Computed values

formula  space group  case  method  remark  substitution energy [eV]
FeRh4  I4/mmm, #139  nickel-on-iron substitution, 1 of 5 replaced  GGA-PBEsol  not the ground state  -0.02
cooperite (platinum(II) sulfide)  -  vanadium-on-platinum substitution, 1 of 16 replaced  r²SCAN  -  -0.40
Al5Sb3Te3  Pm  Br substituting for Te (2-fold site), 1 in 9  MACE-MPA-0 (machine-learned potential)  -  -0.81
HfSe  I41md, #109  phosphorus-on-selenium substitution, 1 of 18 replaced  PET-OMat-S (machine-learned potential)  -  -0.50
MoAl4  Cm, #8  tin-on-molybdenum substitution (10-fold site), 1 of 6 replaced  BEEF-vdW  doubtful: it includes the strain energy of another functional's geometry  3.00
ordered Hf0.5Zr0.5Si  Amm2, #38  germanium-on-silicon substitution (next to 4 Hf, 2 Si and 3 Zr), 1 of 12 replaced  optB88-vdW  doubtful: it includes the strain energy of another functional's geometry  0.47
Hf2CoCu3Al2  P3m1  Cd substituting for Cu (next to 3 Al, 3 Co, 1 Cu and 4 Hf), 1 in 12  PET-OMat-S (machine-learned potential)  -  1.26
Zr5RuSb3  P63/mcm, #193  germanium-on-antimony substitution, 1 of 12 replaced  GGA-PBEsol  -  -0.16
Ge2SnF8  C2/m, #12  hydrogen-on-fluorine substitution (site 3 of 3), 1 of 24 replaced  r²SCAN+rVV10  -  3.32
Ti3MnRh2  P4/mmm, #123  tungsten-on-titanium substitution (14-fold site), 1 of 12 replaced  GGA-PBEsol  -  1.46
Pd2NiZn  Fm-3m, #225  platinum-on-palladium substitution, 1 of 16 replaced  GGA-PBEsol  -  -0.07
In4Ga3As7  Cm  Hg substituting for In (site 3 of 4), 1 in 12  PET-MAD-S 1.6 (machine-learned potential)  -  1.22
Sc6RuP2  P31m, #157  hafnium-on-scandium substitution (11-fold site), 1 of 18 replaced  HSE  -  -0.03
MgTaRuCo  F-43m  Ir substituting for Co, 1 in 8  MS0  doubtful: it includes the strain energy of another functional's geometry  -1.02
V2Mn3CoSi2  R3m, #160  nickel-on-cobalt substitution, 1 of 4 replaced  HSE  -  0.56
CaMg5Pt6  Cmmm, #65  cadmium-on-magnesium substitution (site 2 of 3), 1 of 15 replaced  GGA-PBEsol  -  0.71